RuCo$_{6}$ in C2/m, Al dopant on a Co site (next to 10 Co and 2 Ru), 16.7% Al / r²SCAN / electronic density of states near the Fermi level (within about 0.4 eV): 0.767 states/eV per atom / spin polarization around the Fermi energy: -43.43 % / total spin magnetic moment of the cell: 9.29 Bohr magnetons / highest spin magnetic moment among all atomic sites: 1.788 Bohr magnetons
Li$_{2}$CSe$_{3}$ in P6$_{3}$/mcm / WC / electronic density of states near the Fermi level (within about 0.4 eV): 0.171 states/eV per atom
TiReGe in P31m, neutral antisite Ge on the Ti sublattice, 27-atom cell / PBEsol / electronic density of states near the Fermi level (within about 0.4 eV): 0.371 states/eV per atom
LiFeP in P4/nmm / PBEsol / electronic density of states near the Fermi level (within about 0.4 eV): 0.503 states/eV per atom
TiSnSe$_{4}$ in P$\bar{3}$m1 / r2SCAN+rVV10 / electronic density of states near the Fermi level (within about 0.4 eV): 0.198 states/eV per atom
tetragonal LaC2 in I4/mmm, B substituting for C, 1 in 16 / AM05 / electronic density of states near the Fermi level (within about 0.4 eV): 0.322 states/eV per atom
B2 IrAl in Pm$\bar{3}$m, Zn dopant on an Al site, 1 in 16 / r²SCAN / electronic density of states near the Fermi level (within about 0.4 eV): 0.163 states/eV per atom
RuCoAl$_{2}$ in R$\bar{3}$m, Fe dopant on a Co site, 1 in 8 / LDA / electronic density of states near the Fermi level (within about 0.4 eV): 0.613 states/eV per atom / spin polarization around the Fermi energy: -17.30 % / total spin magnetic moment of the cell: 2.495 Bohr magnetons / highest spin magnetic moment among all atomic sites: 1.671 Bohr magnetons